crystal, case, theory, remark, result
"RuAl (CsCl prototype), Σ5 (210)[001] symmetric tilt GB, Mn on Al site", "solute on the Al site 1.0 Å away from the interface plane, boundary area of 1.19 nm² per solute atom", r²SCAN, not checked against measurements, "segregation energy E_seg (zero: solute substituting in bulk RuAl, negative: bound) 0.11 eV"
Mo on the Al site at the coincidence interface between RuAl(110) and O-terminated α-quartz SiO2(0001), "1.26 nm² of interface per solute atom, surface cell ratio 10:6, relative rotation 0°, residual SiO2 strain 1.1% / -1%", r²SCAN, "not checked against measurements; an idealized interface, with no sites tried inside the SiO2; the partner has distorted; may not be fully relaxed; the host has moments that may be an artifact; the interface was relaxed in a higher electronic state", "lowest segregation energy, referenced to a substitutional site in bulk RuAl (negative values favour segregation) 0.49 eV"
Co substituting for Al at the coincidence interface of RuAl(110) with Ta-terminated WC-type TaN(0001), "one solute atom per 1.51 nm², matched at 6:10 surface cells, rotated by 24.7°, TaN strained by 1.6% and -0.5%", RPBE, "not checked against measurements; an idealized interface, with no sites tried inside the TaN", "lowest segregation energy, referenced to a substitutional site in bulk RuAl (negative values favour segregation) -0.50 eV"
Co substituting for Al at the RuAl(110)/Si-terminated 3C-SiC(111) coincidence interface, "1.64 nm² of interface per solute atom, surface cell ratio 13:20, relative rotation 16.1°, residual SiC strain 0.8% / -1.3%", r²SCAN, "not checked against measurements; an idealized interface, with no sites tried inside the SiC", "lowest segregation energy, referenced to a substitutional site in bulk RuAl (negative values favour segregation) -0.56 eV"